Relaxed structures from a DFT study of Ti on Mg's site next to interstitial H in MgO (Fm-3m)

They can include metastable forms, forms that only their symmetry keeps from distorting, and reference structures, such as a clean host or a free molecule. Many lattices were held, and may come from another functional. Learned potentials proposed many of the starting structures, and made any amorphous part.

A supercell with the defect (1 H, 38 Mg, 39 O and 1 Ti atoms, net moment 1 μB), relaxed in r2SCAN:
79
Lattice="-6.3057 4.2038 -6.3057 4.2038 6.3057 -6.3057 6.3057 -4.2038 -6.3057" pbc="T T T"
O 4.201 6.306 -16.821
Mg 2.095 4.211 -14.716
O 4.197 4.22 -14.732
Mg 6.297 4.196 -14.708
O 2.129 6.314 -14.684
O 4.065 2.214 -12.717
O -0.006 2.104 -12.616
Mg 2.061 2.119 -12.637
Mg 6.319 2.096 -12.612
O 8.409 2.095 -12.606
Mg -0.004 4.21 -12.613
O 2.075 4.23 -12.61
Mg 4.187 4.231 -12.638
O 6.302 4.196 -12.605
O -0.007 6.312 -12.607
Mg 2.101 6.313 -12.603
Mg -0.001 8.417 -12.603
H 5.23 1.101 -11.511
Ti 4.283 2.027 -10.585
Mg 2.063 -0.025 -10.493
Mg 6.316 -0.001 -10.514
O 8.404 0.003 -10.513
O -2.073 2.132 -10.508
Mg -0.001 2.106 -10.513
O 2.103 2.092 -10.522
Mg 8.436 2.117 -10.492
Mg -2.095 4.209 -10.505
O 0.006 4.207 -10.511
Mg 2.105 4.2 -10.518
O 4.222 4.175 -10.514
Mg 6.34 4.235 -10.493
O -2.108 6.301 -10.511
Mg -0.005 6.302 -10.505
O 2.105 6.3 -10.505
Mg -2.111 8.402 -10.512
O -0.025 8.381 -10.507
O 4.066 -0.107 -10.397
O 6.443 2.237 -10.373
O 4.198 -2.127 -8.387
Mg 6.294 -2.1 -8.417
Mg -0.001 0.002 -8.402
O 2.08 -0.005 -8.381
Mg 4.187 -0.03 -8.379
O 6.296 0.005 -8.414
Mg -2.094 2.107 -8.403
O 0.008 2.088 -8.425
Mg 2.104 2.093 -8.413
O 4.221 2.099 -8.438
Mg 6.339 2.12 -8.376
Mg -4.203 4.213 -8.398
O -2.099 4.212 -8.403
Mg 0.015 4.193 -8.421
O 2.128 4.195 -8.431
Mg 4.215 4.21 -8.404
O 6.31 4.235 -8.378
O -4.233 6.31 -8.433
Mg -2.12 6.318 -8.428
O -0.005 6.299 -8.4
Mg 2.101 6.296 -8.403
O 4.202 6.303 -8.412
O 0.084 4.12 -6.39
Mg 4.204 -2.11 -6.299
O 0.001 -0.001 -6.29
Mg 2.102 -0.005 -6.301
O 4.205 0 -6.305
O -2.1 2.106 -6.297
Mg 0.013 2.09 -6.316
O 2.126 2.084 -6.311
Mg 4.206 2.099 -6.3
O -4.206 4.21 -6.299
Mg -2.09 4.189 -6.32
Mg 2.115 4.19 -6.318
O 4.202 4.198 -6.311
Mg 4.202 6.305 -6.31
Mg 0.002 0.008 -4.2
O 2.101 0.001 -4.201
Mg -2.12 2.079 -4.19
O -0.009 2.106 -4.209
Mg 2.095 2.102 -4.209

A supercell with the defect (1 H, 38 Mg, 39 O and 1 Ti atoms, net moment 1 μB), relaxed in HSE06:
79
Lattice="-6.3057 4.2038 -6.3057 4.2038 6.3057 -6.3057 6.3057 -4.2038 -6.3057" pbc="T T T"
O 4.201 6.306 -16.822
Mg 2.095 4.211 -14.716
O 4.196 4.22 -14.732
Mg 6.297 4.196 -14.708
O 2.128 6.314 -14.683
O 4.063 2.216 -12.712
O -0.006 2.103 -12.616
Mg 2.061 2.119 -12.638
Mg 6.32 2.096 -12.613
O 8.408 2.095 -12.606
Mg -0.004 4.211 -12.613
O 2.074 4.231 -12.61
Mg 4.187 4.232 -12.639
O 6.301 4.195 -12.605
O -0.007 6.312 -12.607
Mg 2.101 6.314 -12.602
Mg -0.001 8.418 -12.602
H 5.232 1.098 -11.514
Ti 4.285 2.025 -10.587
Mg 2.062 -0.026 -10.493
Mg 6.318 -0.003 -10.515
O 8.403 0.004 -10.513
O -2.073 2.132 -10.507
Mg 0 2.106 -10.513
O 2.111 2.09 -10.523
Mg 8.433 2.118 -10.492
Mg -2.095 4.21 -10.505
O 0.007 4.207 -10.51
Mg 2.106 4.2 -10.518
O 4.222 4.17 -10.515
Mg 6.34 4.236 -10.492
O -2.108 6.301 -10.51
Mg -0.005 6.302 -10.504
O 2.105 6.301 -10.505
Mg -2.112 8.402 -10.512
O -0.026 8.38 -10.506
O 4.064 -0.101 -10.395
O 6.436 2.239 -10.371
O 4.199 -2.127 -8.386
Mg 6.294 -2.1 -8.417
Mg -0.001 0.002 -8.402
O 2.079 -0.005 -8.38
Mg 4.186 -0.03 -8.379
O 6.297 0.004 -8.414
Mg -2.094 2.108 -8.403
O 0.009 2.087 -8.427
Mg 2.105 2.093 -8.414
O 4.221 2.099 -8.443
Mg 6.339 2.12 -8.375
Mg -4.204 4.214 -8.398
O -2.099 4.212 -8.402
Mg 0.016 4.192 -8.421
O 2.13 4.195 -8.433
Mg 4.215 4.21 -8.405
O 6.31 4.236 -8.377
O -4.233 6.309 -8.433
Mg -2.121 6.319 -8.426
O -0.005 6.299 -8.4
Mg 2.101 6.296 -8.403
O 4.202 6.303 -8.413
O 0.087 4.117 -6.392
Mg 4.203 -2.11 -6.298
O 0.001 -0.001 -6.289
Mg 2.102 -0.005 -6.3
O 4.206 0 -6.305
O -2.099 2.107 -6.296
Mg 0.014 2.09 -6.317
O 2.127 2.082 -6.311
Mg 4.207 2.099 -6.3
O -4.206 4.21 -6.3
Mg -2.09 4.187 -6.322
Mg 2.115 4.19 -6.319
O 4.201 4.198 -6.311
Mg 4.201 6.304 -6.31
Mg 0.002 0.008 -4.2
O 2.101 0.001 -4.201
Mg -2.12 2.082 -4.189
O -0.009 2.107 -4.21
Mg 2.095 2.102 -4.209

A supercell with the defect (1 H, 38 Mg, 39 O and 1 Ti atoms, net moment 1 μB), relaxed in PBEsol:
79
Lattice="-6.3057 4.2038 -6.3057 4.2038 6.3057 -6.3057 6.3057 -4.2038 -6.3057" pbc="T T T"
O 4.202 6.306 -16.821
Mg 2.096 4.21 -14.715
O 4.198 4.218 -14.73
Mg 6.298 4.197 -14.709
O 2.128 6.313 -14.685
O 4.066 2.208 -12.709
O -0.006 2.103 -12.616
Mg 2.062 2.118 -12.635
Mg 6.317 2.1 -12.609
O 8.409 2.095 -12.606
Mg -0.004 4.21 -12.613
O 2.077 4.228 -12.609
Mg 4.189 4.229 -12.635
O 6.302 4.197 -12.606
O -0.007 6.311 -12.607
Mg 2.101 6.313 -12.603
Mg -0.001 8.417 -12.603
H 5.231 1.102 -11.51
Ti 4.281 2.028 -10.583
Mg 2.063 -0.023 -10.494
Mg 6.315 0.001 -10.51
O 8.405 0.003 -10.513
O -2.074 2.131 -10.508
Mg 0 2.106 -10.513
O 2.11 2.09 -10.523
Mg 8.436 2.116 -10.493
Mg -2.096 4.209 -10.506
O 0.007 4.206 -10.511
Mg 2.108 4.197 -10.518
O 4.222 4.168 -10.514
Mg 6.336 4.233 -10.494
O -2.108 6.301 -10.511
Mg -0.004 6.301 -10.505
O 2.106 6.299 -10.505
Mg -2.111 8.402 -10.512
O -0.024 8.382 -10.507
O 4.067 -0.098 -10.402
O 6.438 2.234 -10.376
O 4.199 -2.125 -8.389
Mg 6.295 -2.1 -8.416
Mg 0 0.002 -8.402
O 2.081 -0.004 -8.382
Mg 4.188 -0.026 -8.381
O 6.297 0.003 -8.412
Mg -2.096 2.107 -8.404
O 0.008 2.089 -8.425
Mg 2.106 2.093 -8.415
O 4.222 2.099 -8.444
Mg 6.336 2.118 -8.377
Mg -4.204 4.213 -8.399
O -2.099 4.212 -8.403
Mg 0.014 4.194 -8.42
O 2.128 4.195 -8.431
Mg 4.215 4.209 -8.406
O 6.309 4.234 -8.379
O -4.231 6.309 -8.432
Mg -2.119 6.317 -8.427
O -0.005 6.3 -8.4
Mg 2.1 6.296 -8.403
O 4.202 6.302 -8.414
O 0.08 4.124 -6.386
Mg 4.203 -2.11 -6.299
O 0.001 -0.001 -6.289
Mg 2.102 -0.004 -6.301
O 4.206 0.001 -6.305
O -2.1 2.106 -6.297
Mg 0.013 2.091 -6.316
O 2.125 2.085 -6.311
Mg 4.207 2.099 -6.3
O -4.207 4.21 -6.3
Mg -2.092 4.189 -6.32
Mg 2.114 4.191 -6.317
O 4.202 4.198 -6.311
Mg 4.201 6.304 -6.311
Mg 0.002 0.008 -4.2
O 2.1 0.002 -4.201
Mg -2.118 2.081 -4.191
O -0.01 2.107 -4.209
Mg 2.095 2.103 -4.209

A supercell with the defect (1 H, 38 Mg, 39 O and 1 Ti atoms, net moment 1 μB), relaxed in RPBE:
79
Lattice="-6.3057 4.2038 -6.3057 4.2038 6.3057 -6.3057 6.3057 -4.2038 -6.3057" pbc="T T T"
O 4.202 6.306 -16.822
Mg 2.096 4.21 -14.716
O 4.198 4.219 -14.732
Mg 6.298 4.196 -14.709
O 2.128 6.313 -14.685
O 4.069 2.208 -12.717
O -0.007 2.103 -12.616
Mg 2.061 2.118 -12.636
Mg 6.314 2.097 -12.608
O 8.409 2.095 -12.606
Mg -0.005 4.209 -12.613
O 2.077 4.228 -12.61
Mg 4.189 4.231 -12.636
O 6.301 4.196 -12.605
O -0.006 6.311 -12.606
Mg 2.101 6.312 -12.603
Mg 0 8.417 -12.602
H 5.229 1.102 -11.51
Ti 4.282 2.028 -10.583
Mg 2.063 -0.024 -10.494
Mg 6.312 0.003 -10.513
O 8.404 0.003 -10.514
O -2.074 2.13 -10.508
Mg -0.001 2.106 -10.513
O 2.103 2.091 -10.522
Mg 8.439 2.115 -10.494
Mg -2.096 4.209 -10.506
O 0.007 4.206 -10.511
Mg 2.107 4.198 -10.518
O 4.222 4.177 -10.513
Mg 6.337 4.235 -10.494
O -2.108 6.301 -10.512
Mg -0.003 6.301 -10.505
O 2.106 6.298 -10.505
Mg -2.111 8.402 -10.513
O -0.024 8.381 -10.507
O 4.07 -0.106 -10.402
O 6.443 2.232 -10.378
O 4.198 -2.126 -8.388
Mg 6.294 -2.1 -8.417
Mg 0 0.002 -8.402
O 2.082 -0.004 -8.382
Mg 4.188 -0.027 -8.379
O 6.296 0.004 -8.413
Mg -2.095 2.107 -8.404
O 0.008 2.089 -8.424
Mg 2.105 2.094 -8.414
O 4.221 2.099 -8.435
Mg 6.337 2.117 -8.375
Mg -4.203 4.214 -8.399
O -2.099 4.212 -8.404
Mg 0.014 4.194 -8.421
O 2.127 4.194 -8.43
Mg 4.215 4.21 -8.404
O 6.31 4.233 -8.379
O -4.232 6.31 -8.433
Mg -2.118 6.317 -8.431
O -0.005 6.299 -8.401
Mg 2.1 6.295 -8.402
O 4.202 6.303 -8.412
O 0.079 4.125 -6.385
Mg 4.202 -2.111 -6.298
O 0.001 -0.001 -6.289
Mg 2.102 -0.005 -6.3
O 4.205 0 -6.304
O -2.1 2.106 -6.297
Mg 0.012 2.09 -6.316
O 2.124 2.085 -6.311
Mg 4.207 2.1 -6.3
O -4.205 4.211 -6.299
Mg -2.09 4.191 -6.318
Mg 2.115 4.192 -6.317
O 4.203 4.199 -6.31
Mg 4.202 6.305 -6.311
Mg 0.002 0.008 -4.199
O 2.101 0.003 -4.201
Mg -2.118 2.077 -4.191
O -0.01 2.107 -4.21
Mg 2.093 2.104 -4.21
